crystal & system & theory & remark & result \\
\hline
splitting of Zn(C$_2$H$_5$)Cl* into co-products ZnCl* and C$_2$H$_5$* on the (111) face of iridium & - & harmonic transition-state theory on r2SCAN+rVV10//rev-vdW-DF2 & the same calculation in rev-vdW-DF2 missed its lab check on barriers & common logarithm of the rate constant of the back reaction in s⁻¹ per site, at 300 °C and unit coverages 4.5; log10 of the reactive sticking coefficient at 300 °C 0.0 \\
BH$_3$* dissociation to BH$_2$* + H* on F/Ru(0001) with 11.8 F atoms/nm² & 1.02 nm² surface supercell & harmonic transition-state theory on rev-vdW-DF2 & this method missed its lab check on clean surfaces' barriers; the barrier may be too high, as the path starts above the reactants' lowest state & common logarithm of the rate constant of the back reaction in s⁻¹ per site, at 300 °C and unit coverages 5.3 \\